DFT results

Crystal	Symmetry	Case	Theory	Result
Mn2Te2Se	C2/m	-	r²SCAN+rVV10	crystal density 6.17 g/cm³; decomposition energy (negative if stable) 57 meV per atom; N(EF) 0.28 per eV per atom
CaHfO	Pmmn	-	PET-MAD, harmonic, on a structure that the potential relaxed and DFT didn't	wavenumber of the lowest-lying q = 0 optical phonon computed with an ML potential (negative for an unstable mode) 21 1/cm; maximum phonon frequency at Γ from a machine-learned interatomic potential (no NAC) 611 1/cm; lowest phonon frequency at cell-doubling wavevectors from a machine-learning potential (negative if imaginary) 10 1/cm; largest imaginary phonon frequency from a machine-learning potential (given as negative, 0 if none) 0 1/cm; highest phonon frequency from a machine-learned interatomic potential 611 1/cm; mean phonon frequency ⟨ω⟩ (MLIP) 225 1/cm
V2SiS4	Fd-3m, No. 227	-	DFT (r2SCAN)	volume per atom 17.6 Å3/atom
BaSr2Mn4Hg2As4	I4/mmm	-	DFT (r2SCAN)	crystal density 6.60 g/cm³; decomposition energy (negative if stable) 22 meV per atom; cohesive energy per atom 3.23 eV atom⁻¹; N(EF) 0.27 per eV per atom
MoMnC	P2_1/c, No. 14	(011) face	DFT (PBEsol)	work function Φ 4.42 eV
ZrSe4	P-3m1, No. 164	-	r²SCAN+rVV10	crystal density 4.91 g/cm³; decomposition energy (negative if stable) 303 meV per atom; cohesive energy per atom 4.05 eV atom⁻¹; N(EF) 0.45 per eV per atom
Lu4TiN5	I4/m, No. 87	double counting: following, bands: pbesol, kelvin: 600	PBEsol+DMFT at 600 K, paramagnetic	DMFT gap in the paramagnetic phase 0.0 eV; m*/m_band (DMFT) 1.10; electronic specific heat coefficient γ per formula unit from dynamical mean-field theory 5.2 mJ/(mol K²); largest screened local moment along one axis from paramagnetic DMFT 0.13 μB; largest single-axis instantaneous local moment from dynamical mean-field theory 1.35 μB
NaNdF4	P3, No. 143	(10-12) face	DFT (r2SCAN)	surface formation energy 0.73 J/m^2
NiIn4C2	P21/m	-	DFT (r2SCAN)	volume per atom 18.8 Å3/atom
Zr2SiSe6	P2_1/m, No. 11	-	r²SCAN+rVV10	magnetic moment per atom 0.00 μB per atom
Nb2FeCo	R-3m, No. 166	-	DFT (r2SCAN)	calculated band gap 0.00 eV
TiCu4As2P2	R-3m, No. 166	-	r²SCAN+rVV10	volume per atom 15.1 Å3/atom
MnCu4Sn	F-43m	-	DFT (r2SCAN)	enthalpy of formation -0.04 eV atom⁻¹
(ClO2)Sc4Ge4OF27	P1, No. 1	-	hybrid DFT (HSE06)	calculated smallest direct band-gap energy Eg,dir 2.75 eV; calculated fundamental gap including spin–orbit effects 2.75 eV
MgMn4Ge3	P6_3/mmc, No. 194	-	DFT (r2SCAN)	largest site-resolved magnetic moment 3.64 μB; μ0M 0.70 T; absolute value of the spin polarization at EF 27 %; energetic preference for ferromagnetism over the lowest-lying alternative ordering -9 meV per magnetic atom
BaZnPtTe3	Pnma	-	DFT (r2SCAN)	volume per atom 30.8 Å3/atom